Computed values

At the HISS + transition-state theory with r2SCAN prefactors level, oxygen vacancy, low-density amorphous InGaZnO4, 4.75 g/cc (N = 168 atoms, sample 7) (remark: a learned potential made the glass; not checked against measurements) shows a base-10 logarithm of the defect diffusivity in cm²/s at 100 °C, Fermi energy at the conduction band edge, with trapping at charge 0 of -40.3, a base-10 logarithm of the defect diffusivity in cm²/s at 200 °C, Fermi energy at the conduction band edge, with trapping at charge 0 of -32.4, a base-10 logarithm of the defect diffusivity in cm²/s at 300 °C, Fermi energy at the conduction band edge, with trapping at charge 0 of -27.3 and a base-10 logarithm of the defect diffusivity in cm²/s at 400 °C, Fermi energy at the conduction band edge, with trapping at charge 0 of -23.7.